Computed values

| crystal | symmetry | functional | result |
|---|---|---|---|
| Ag2CuS2 | Immm, orthorhombic | DFT-r2SCAN | distance between the nearest copper and sulfur atoms 2.28 Å; distance between the nearest silver and sulfur atoms 2.50 Å |
| Th4PdPt3 | Pmm2 | DFT-r2SCAN | distance between the nearest thorium and platinum atoms 3.00 Å; distance between the nearest thorium and palladium atoms 3.01 Å |
| Pt6Ga8Si | R-3, rhombohedral | DFT-r2SCAN | distance between the nearest platinum and silicon atoms 2.51 Å; distance between the nearest platinum and gallium atoms 2.52 Å |
| Rh6PtGa | C2/m, monoclinic | DFT-r2SCAN | distance between the nearest rhodium and gallium atoms 2.64 Å; NN Rh–Rh separation 2.66 Å; distance between the nearest rhodium and platinum atoms 2.70 Å |
| K3AcPu2Te6 | C2/m, monoclinic | r2SCAN+rVV10 | distance between the nearest plutonium and tellurium atoms 3.17 Å; distance between the nearest actinium and tellurium atoms 3.31 Å; distance between the nearest potassium and tellurium atoms 3.44 Å |
| Y3AuAl2 | P4/mmm, tetragonal | DFT-r2SCAN | distance between the nearest yttrium and gold atoms 3.09 Å; distance between the nearest yttrium and aluminum atoms 3.15 Å |
| Ba3Sr2CaS6 | C2/m, monoclinic | r2SCAN+rVV10 | distance between the nearest calcium and sulfur atoms 2.95 Å; distance between the nearest strontium and sulfur atoms 3.02 Å; distance between the nearest barium and sulfur atoms 3.13 Å |
| C12H12N2O5S | P-1, triclinic | r2SCAN+rVV10 | distance between the nearest hydrogen and oxygen atoms 0.98 Å; distance between the nearest hydrogen and nitrogen atoms 1.05 Å; distance between the nearest carbon and hydrogen atoms 1.08 Å; distance between the nearest carbon and nitrogen atoms 1.34 Å; distance between the nearest oxygen and sulfur atoms 1.45 Å |